Formula, System, Theory, Result
gaseous Fe(C14H15)(C5Me5) (C14H15 has SMILES Cc1c2c(c(C)[c-]3cccc13)CCC2), "from the solid, SG P-1, 2 formula units in the primitive cell", r2SCAN on an unrelaxed geometry taken from a crystal, energy of the S = 1 state relative to the S = 0 state 136 kJ/mol; energy of the S = 2 state relative to the S = 0 state 259 kJ/mol
"gaseous Ti(C15H27N2)(C7H7) (C15H27N2 has SMILES CC(C)(C)c1nc(C(C)(C)C)c(C(C)(C)C)[n-]1, C7H7 has SMILES C1=CC=C[CH-]C=C1)", "from the P21/c crystal, 4 f.u. per primitive cell, hypothetical, assumed isostructural with the Zr analogue", r2SCAN on geometries relaxed in each spin, energy of the S = 1 state relative to the S = 0 state 91 kJ/mol